Calculated properties

Within GGA-PBE, the (001) face of ReSiTh (space group P4/nmm) is found to have a γ_surf of 0.68 J m⁻².

Within r²SCAN, the (331) face of AuBaSnSr (space group F-43m) (remark: perhaps lowered by a distortion) is found to have a γ_surf of 0.48 J m⁻².